Calculated properties

According to r²SCAN, Li3MgCu2Si2 (P-4m2) has a reflectance contrast between polarisations at 633 nm of 5 points, a ⟨ε2^inter⟩ (λ = 800–2500 nm) of 7.4, a spectrally averaged (700–1350 nm) volume-normalised absorption of a small nanosphere in water of 18.5 μm² per μm³ and a spectrally averaged (400–700 nm) volume-normalised absorption of a small nanosphere in water of 4.9 μm² per μm³. At the r²SCAN level, hexagonal In2Ga3O7 (No. 194) shows a reflectance contrast between polarisations at 633 nm of 9 points, a ⟨ε2^inter⟩ (λ = 800–2500 nm) of 4.3, a spectrally averaged (700–1350 nm) volume-normalised absorption of a small nanosphere in water of 39.7 μm² per μm³ and a spectrally averaged (400–700 nm) volume-normalised absorption of a small nanosphere in water of 1.8 μm² per μm³. At the r2SCAN+rVV10 level, LiMg4Pd4GeSb3 (Pmm2) shows a reflectance contrast between polarisations at 633 nm of 9 points and a CIELAB a* − b* of 62. At the r²SCAN level, orthorhombic Mo2C8O2NCl4 (No. 38) (wavelength: 633, thickness: 10) shows a reflectance contrast between polarisations at 633 nm of 77 points. According to r²SCAN, monoclinic LiY2S3 (No. 12) has a reflectance contrast between polarisations at 633 nm of 3 points, a ⟨ε2^inter⟩ (λ = 800–2500 nm) of 1.1, a spectrally averaged (700–1350 nm) volume-normalised absorption of a small nanosphere in water of 31.4 μm² per μm³ and a spectrally averaged (400–700 nm) volume-normalised absorption of a small nanosphere in water of 5.4 μm² per μm³. According to r²SCAN, cubic AgSe (No. 216) (wavelength: 633, thickness: 10) has a reflectance contrast between polarisations at 633 nm of 0 points. At the r2SCAN+rVV10 level, monoclinic Sr2LaO3 (No. 12) shows a reflectance contrast between polarisations at 633 nm of 24 points, a ⟨ε2^inter⟩ (λ = 800–2500 nm) of 13.4, a spectrally averaged (700–1350 nm) volume-normalised absorption of a small nanosphere in water of 24.4 μm² per μm³ and a spectrally averaged (400–700 nm) volume-normalised absorption of a small nanosphere in water of 19.0 μm² per μm³. At the r²SCAN level, cubic LiY3O3N (No. 221) shows a reflectance contrast between polarisations at 633 nm of 0 points, a ⟨ε2^inter⟩ (λ = 800–2500 nm) of 0.4, a spectrally averaged (700–1350 nm) volume-normalised absorption of a small nanosphere in water of 47.7 μm² per μm³ and a spectrally averaged (400–700 nm) volume-normalised absorption of a small nanosphere in water of 12.7 μm² per μm³. According to r²SCAN, rhombohedral CaLaO2 (No. 166) has a reflectance contrast between polarisations at 633 nm of 16 points, a ⟨ε2^inter⟩ (λ = 800–2500 nm) of 3.0, a spectrally averaged (700–1350 nm) volume-normalised absorption of a small nanosphere in water of 13.6 μm² per μm³ and a spectrally averaged (400–700 nm) volume-normalised absorption of a small nanosphere in water of 33.2 μm² per μm³. At the r2SCAN+rVV10 level, orthorhombic Rb3Cu5Se5 (No. 44) shows a reflectance contrast between polarisations at 633 nm of 4 points. At the r²SCAN level, hexagonal RaNbO3 (No. 194) shows a reflectance contrast between polarisations at 633 nm of 6 points. At the r2SCAN+rVV10 level, cubic In6SnS8 (No. 225) shows a reflectance contrast between polarisations at 633 nm of 0 points and a CIELAB a* − b* of 54. According to r2SCAN+rVV10, cubic NaBi3Se4 (No. 221) has a reflectance contrast between polarisations at 633 nm of 0 points, a ⟨ε2^inter⟩ (λ = 800–2500 nm) of 20.6, a spectrally averaged (700–1350 nm) volume-normalised absorption of a small nanosphere in water of 9.5 μm² per μm³ and a spectrally averaged (400–700 nm) volume-normalised absorption of a small nanosphere in water of 13.8 μm² per μm³. At the r²SCAN level, monoclinic Ba5Bi6O18 (No. 12) shows a reflectance contrast between polarisations at 633 nm of 1 points, a ⟨ε2^inter⟩ (λ = 800–2500 nm) of 3.8, a spectrally averaged (700–1350 nm) volume-normalised absorption of a small nanosphere in water of 37.3 μm² per μm³ and a spectrally averaged (400–700 nm) volume-normalised absorption of a small nanosphere in water of 8.7 μm² per μm³. At the r²SCAN level, K3SrSi8 (P6/mmm) shows a reflectance contrast between polarisations at 633 nm of 42 points and a CIELAB a* − b* of 52. At the r²SCAN level, tetragonal Li4Au2InSn (No. 115) shows a reflectance contrast between polarisations at 633 nm of 4 points. At the r²SCAN level, rhombohedral Li3Y13O10N6 (No. 160) shows a reflectance contrast between polarisations at 633 nm of 69 points, a ⟨ε2^inter⟩ (λ = 800–2500 nm) of 10.0, a spectrally averaged (700–1350 nm) volume-normalised absorption of a small nanosphere in water of 30.2 μm² per μm³ and a spectrally averaged (400–700 nm) volume-normalised absorption of a small nanosphere in water of 12.7 μm² per μm³. At the r²SCAN level, cubic Na4Li7MgSn4 (No. 215) shows a reflectance contrast between polarisations at 633 nm of 0 points, a ⟨ε2^inter⟩ (λ = 800–2500 nm) of 6.8, a spectrally averaged (700–1350 nm) volume-normalised absorption of a small nanosphere in water of 23.7 μm² per μm³ and a spectrally averaged (400–700 nm) volume-normalised absorption of a small nanosphere in water of 4.7 μm² per μm³. At the r2SCAN+rVV10 level, tetragonal Sr2BiF2 (No. 139) shows a reflectance contrast between polarisations at 633 nm of 74 points, a ⟨ε2^inter⟩ (λ = 800–2500 nm) of 0.1, a spectrally averaged (700–1350 nm) volume-normalised absorption of a small nanosphere in water of 2.9 μm² per μm³ and a spectrally averaged (400–700 nm) volume-normalised absorption of a small nanosphere in water of 38.1 μm² per μm³. According to r2SCAN+rVV10, NaSc2ZrO2N2 (R-3m) has a reflectance contrast between polarisations at 633 nm of 25 points. According to r²SCAN, rhombohedral Li3MgS8 (No. 148) (wavelength: 633, thickness: 10) has a reflectance contrast between polarisations at 633 nm of 0 points, a spectrally averaged (400–700 nm) volume-normalised absorption of a small nanosphere in water of 5.6 μm² per μm³, a spectrally averaged (700–1350 nm) volume-normalised absorption of a small nanosphere in water of 23.3 μm² per μm³ and a ⟨ε2^inter⟩ (λ = 800–2500 nm) of 5.9. At the GGA-PBEsol level, cubic AlTi2O4 (No. 227) (wavelength: 633, thickness: 10) shows a reflectance contrast between polarisations at 633 nm of 0 points, a spectrally averaged (400–700 nm) volume-normalised absorption of a small nanosphere in water of 43.3 μm² per μm³, a spectrally averaged (700–1350 nm) volume-normalised absorption of a small nanosphere in water of 14.6 μm² per μm³ and a ⟨ε2^inter⟩ (λ = 800–2500 nm) of 16.5. According to r²SCAN, monoclinic In8Hf2O15 (No. 15) (wavelength: 633, thickness: 10) has a reflectance contrast between polarisations at 633 nm of 1 points, a spectrally averaged (400–700 nm) volume-normalised absorption of a small nanosphere in water of 4.7 μm² per μm³, a spectrally averaged (700–1350 nm) volume-normalised absorption of a small nanosphere in water of 23.4 μm² per μm³ and a ⟨ε2^inter⟩ (λ = 800–2500 nm) of 2.4. According to r²SCAN, orthorhombic PtAu2Al6 (No. 71) has a reflectance contrast between polarisations at 633 nm of 0 points. At the r²SCAN level, hexagonal HfN (No. 194) shows a reflectance contrast between polarisations at 633 nm of 10 points, a ⟨ε2^inter⟩ (λ = 800–2500 nm) of 52.9, a spectrally averaged (700–1350 nm) volume-normalised absorption of a small nanosphere in water of 2.6 μm² per μm³ and a spectrally averaged (400–700 nm) volume-normalised absorption of a small nanosphere in water of 46.0 μm² per μm³. At the r²SCAN level, cubic Na4Li8Sn3Bi (No. 221) shows a reflectance contrast between polarisations at 633 nm of 0 points, a ⟨ε2^inter⟩ (λ = 800–2500 nm) of 10.1, a spectrally averaged (700–1350 nm) volume-normalised absorption of a small nanosphere in water of 27.6 μm² per μm³ and a spectrally averaged (400–700 nm) volume-normalised absorption of a small nanosphere in water of 4.2 μm² per μm³. According to r²SCAN, orthorhombic NaCaTa2O6 (No. 31) has a reflectance contrast between polarisations at 633 nm of 4 points, a ⟨ε2^inter⟩ (λ = 800–2500 nm) of 0.6, a spectrally averaged (700–1350 nm) volume-normalised absorption of a small nanosphere in water of 41.8 μm² per μm³ and a spectrally averaged (400–700 nm) volume-normalised absorption of a small nanosphere in water of 2.8 μm² per μm³. At the r²SCAN level, tetragonal AlReO4 (No. 119) shows a reflectance contrast between polarisations at 633 nm of 50 points, a ⟨ε2^inter⟩ (λ = 800–2500 nm) of 13.3, a spectrally averaged (700–1350 nm) volume-normalised absorption of a small nanosphere in water of 18.2 μm² per μm³ and a spectrally averaged (400–700 nm) volume-normalised absorption of a small nanosphere in water of 18.7 μm² per μm³. At the r²SCAN level, rhombohedral Li2PtAl3O6 (No. 166) shows a reflectance contrast between polarisations at 633 nm of 3 points, a ⟨ε2^inter⟩ (λ = 800–2500 nm) of 2.8, a spectrally averaged (700–1350 nm) volume-normalised absorption of a small nanosphere in water of 21.3 μm² per μm³ and a spectrally averaged (400–700 nm) volume-normalised absorption of a small nanosphere in water of 13.9 μm² per μm³. According to r²SCAN, monoclinic CaYHf2N4 (No. 10) has a reflectance contrast between polarisations at 633 nm of 3 points, a ⟨ε2^inter⟩ (λ = 800–2500 nm) of 0.8, a spectrally averaged (700–1350 nm) volume-normalised absorption of a small nanosphere in water of 35.8 μm² per μm³ and a spectrally averaged (400–700 nm) volume-normalised absorption of a small nanosphere in water of 4.0 μm² per μm³. According to r²SCAN, tetragonal Mg4ZnTi15N20 (No. 83) has a reflectance contrast between polarisations at 633 nm of 0 points, a ⟨ε2^inter⟩ (λ = 800–2500 nm) of 4.5, a spectrally averaged (700–1350 nm) volume-normalised absorption of a small nanosphere in water of 21.0 μm² per μm³ and a spectrally averaged (400–700 nm) volume-normalised absorption of a small nanosphere in water of 12.6 μm² per μm³. According to r²SCAN, tetragonal BaSr2BiF4 (No. 123) has a reflectance contrast between polarisations at 633 nm of 70 points, a ⟨ε2^inter⟩ (λ = 800–2500 nm) of 0.1, a spectrally averaged (700–1350 nm) volume-normalised absorption of a small nanosphere in water of 41.4 μm² per μm³ and a spectrally averaged (400–700 nm) volume-normalised absorption of a small nanosphere in water of 4.1 μm² per μm³.